crystal & case & theory & remark & relative formation energy at q = 0, referenced to the neutral site as built [eV] \\
\hline
regular O atom (as a self-trapping site) near the interface of amorphous Al2O3 on amorphous InGaZn4O7 & 2.5 Å into the amorphous InGaZn4O7 from interface 2, at a site bonded to 3 In, Fermi level at the VBM of amorphous InGaZn4O7 & HISS & one site in one model; not checked against measurements & 0.00 \\